With DFT (PBE), we obtain for orthorhombic NiFeZnO4 (Imma) (-1% biaxial strain parallel to (100)) a longest Ni–neighbour distance in the first coordination sphere of 2.076 Å and a strain perpendicular to the (100) plane of 0.947 %.
With DFT-LDA, we obtain for orthorhombic MoAsI (Pnma) (6 GPa) a calculated E_g of 0.00 eV.
Calculations on Hf2Zr3O10 (I4/mmm) (+2% biaxial strain in the (001) plane) with DFT (PBE) yield an electron effective mass of 0.86 m0.
With PET-OMat-S (machine-learned potential), we obtain for C54 titanium disilicide (+3% biaxial strain parallel to (001)) a strain energy of 20.67 meV/atom and an average in-plane stress (tensile positive) of 7.394 GPa.
With PW91, we obtain for an atomically thin sheet of indium(I) iodide a VBM depth below vacuum of 4.68 eV.
Calculations on SnSi4Ge5 (I-4m2) (-1% uniaxial strain along [001]) with GFN1-xTB (tight binding) yield a strain energy of 0.488 meV/atom and a stress along the uniaxial loading direction (positive for tension) of -0.649 GPa.
With PET-OMat-S (machine-learned potential), we obtain for trigonal Mo2Nb3ZrC3 (P3m1) a minimum optical phonon frequency ω_min at the Γ point (imaginary modes negative) of 45.94 cm⁻¹.
Calculations on rhombohedral AgLuPF (R3m) with PET-MAD-S 1.6+D3(BJ) (machine-learned potential) (remark: without LO-TO splitting) yield a highest-frequency Γ mode without LO–TO splitting of 322 cm⁻¹.